{"formula": "triclinic ReSi2O15P3", "sg": "P-1, no. 2", "xc": "DD-r2SCANH with spin-orbit coupling", "bandgap difference (lowest direct − fundamental, DD-r2SCANH) [eV]": 0.02}
{"formula": "tetragonal SnPbF4", "xc": "DD-r2SCANH with spin-orbit coupling", "bandgap difference (lowest direct − fundamental, DD-r2SCANH) [eV]": 0.08}
{"formula": "orthorhombic SrICl", "sg": "Pnma, no. 62", "xc": "DD-r2SCANH with spin-orbit coupling", "bandgap difference (lowest direct − fundamental, DD-r2SCANH) [eV]": 0.00}
{"formula": "columbite TiO2", "xc": "DD-r2SCANH", "bandgap difference (lowest direct − fundamental, DD-r2SCANH) [eV]": 0.04}
{"formula": "Na5TaO5", "sg": "C2/c", "xc": "DD-r2SCANH with spin-orbit coupling", "bandgap difference (lowest direct − fundamental, DD-r2SCANH) [eV]": 0.00}
{"formula": "rhombohedral ScAu3Cl6", "sg": "R-3, no. 148", "xc": "DD-r2SCANH with spin-orbit coupling", "bandgap difference (lowest direct − fundamental, DD-r2SCANH) [eV]": 0.10}
{"formula": "monoclinic CuC4N3", "sg": "Cc, no. 9", "xc": "DD-r2SCANH with spin-orbit coupling", "bandgap difference (lowest direct − fundamental, DD-r2SCANH) [eV]": 0.07}
{"formula": "tetragonal VCuLi2S4", "sg": "P-42m, no. 111", "xc": "DD-r2SCANH with spin-orbit coupling", "bandgap difference (lowest direct − fundamental, DD-r2SCANH) [eV]": 0.30}
{"formula": "TlPd2S3", "sg": "P-3m1", "xc": "DD-r2SCANH with spin-orbit coupling", "bandgap difference (lowest direct − fundamental, DD-r2SCANH) [eV]": 0.02}
{"formula": "Lu2Sn2O7", "sg": "Fd-3m", "xc": "DD-r2SCANH with spin-orbit coupling", "bandgap difference (lowest direct − fundamental, DD-r2SCANH) [eV]": 0.00}
{"formula": "tetragonal AlRbSiTe4", "sg": "P4/nbm, no. 125", "xc": "DD-r2SCANH with spin-orbit coupling", "bandgap difference (lowest direct − fundamental, DD-r2SCANH) [eV]": 0.00}
{"formula": "monoclinic Au2RbCs4Cl3", "sg": "P2/m, no. 10", "xc": "DD-r2SCANH with spin-orbit coupling", "bandgap difference (lowest direct − fundamental, DD-r2SCANH) [eV]": 0.11}
{"formula": "monoclinic BiLiO2", "sg": "C2/c, no. 15", "xc": "DD-r2SCANH with spin-orbit coupling", "bandgap difference (lowest direct − fundamental, DD-r2SCANH) [eV]": 0.00}
{"formula": "tetragonal AuLi2PSe4", "sg": "I-4, no. 82", "xc": "DD-r2SCANH with spin-orbit coupling", "bandgap difference (lowest direct − fundamental, DD-r2SCANH) [eV]": 0.00}
{"formula": "tetragonal Sn2AlCuP4", "sg": "I-42m, no. 121", "xc": "DD-r2SCANH with spin-orbit coupling", "bandgap difference (lowest direct − fundamental, DD-r2SCANH) [eV]": 0.16}
{"formula": "KAuTe", "sg": "Pmma", "xc": "DD-r2SCANH with spin-orbit coupling", "bandgap difference (lowest direct − fundamental, DD-r2SCANH) [eV]": 0.00}
{"formula": "monoclinic CdNO3Br", "sg": "P2_1, no. 4", "xc": "DD-r2SCANH with spin-orbit coupling", "bandgap difference (lowest direct − fundamental, DD-r2SCANH) [eV]": 0.02}
{"formula": "NaIOF4", "sg": "I4", "xc": "DD-r2SCANH with spin-orbit coupling", "bandgap difference (lowest direct − fundamental, DD-r2SCANH) [eV]": 0.12}
{"formula": "monoclinic Sn2Li2O5", "sg": "C2/m, no. 12", "xc": "DD-r2SCANH with spin-orbit coupling", "bandgap difference (lowest direct − fundamental, DD-r2SCANH) [eV]": 0.00}
{"formula": "orthorhombic WNbK3O7", "sg": "Cmc2_1, no. 36", "xc": "DD-r2SCANH with spin-orbit coupling", "bandgap difference (lowest direct − fundamental, DD-r2SCANH) [eV]": 0.02}
{"formula": "cubic ScLiRb2Cl6", "sg": "Fm-3m, no. 225", "xc": "DD-r2SCANH with spin-orbit coupling", "bandgap difference (lowest direct − fundamental, DD-r2SCANH) [eV]": 0.00}
{"formula": "cubic Ta4K4Si3O18", "sg": "P-43m, no. 215", "xc": "DD-r2SCANH with spin-orbit coupling", "bandgap difference (lowest direct − fundamental, DD-r2SCANH) [eV]": 0.13}
{"formula": "Cu3TaTe4", "sg": "P-43m", "xc": "DD-r2SCANH with spin-orbit coupling", "bandgap difference (lowest direct − fundamental, DD-r2SCANH) [eV]": 0.63}
{"formula": "orthorhombic HfCaS3", "sg": "Cmcm, no. 63", "xc": "DD-r2SCANH with spin-orbit coupling", "bandgap difference (lowest direct − fundamental, DD-r2SCANH) [eV]": 0.38}